When Pd5In3 on top of ZnO(0001) is calculated with DFT-r2SCAN, the interface energy is 0.92 J/m2.
We ran DFT-r2SCAN on YSe on ZnSe(001) and found that its interface energy is -1.22 J/m2.
We ran DFT-r2SCAN on PtTe2 on top of diamond(110) and found that its interface energy is 3.71 J/m2.
We ran DFT-r2SCAN on TiRu on top of β-Ga2O3(001) and found that its interface energy is -1.84 J/m2.